Q: What does PBEsol ΔSCF on r2SCAN+rVV10 geometries give for a surface O atom (bonded to Si, and to Hf of the adsorbate; 0.4 Å below the adsorbate-free surface's top heavy atom) beside the adsorbed product of the step Hf-O-H* + TiCl4 → Hf-O-TiCl3* + HCl (earlier: HfCl4 binds at O-H and loses Cl as HCl, then H2O replaces the grafted group's Cl with OH, releasing HCl (three times)) on α-cristobalite SiO2(101) with 4.9 single silanols per nm² (coverage 0.61 per nm²) (remark: its lab check passed, but had no case like this; the product may have lower forms)?
A: The O 1s BE (vs. E_vac of the adsorbate-free surface, one-point calibration to experiment) is 537.43 eV and the binding energy offset of the oxygen 1s photoemission peak from the substrate's own peak is -0.51 eV.